Q: What does vdW-DF give for HgAl2 (Fm-3m)?
A: The volume is 22.1 Å³/atom.

Task: estimate the DFT-HSE06 result for ordered In0.25Ga0.75P (Pm).
Answer: computed band gap 1.83 eV

Task: estimate the MS-B86bl result for CaCdAsH (P63mc).
Answer: computed band gap 1.25 eV

Task: estimate the EAM (force field) result for Ti2NiPd2 (Cm).
Answer: bulk modulus 129 GPa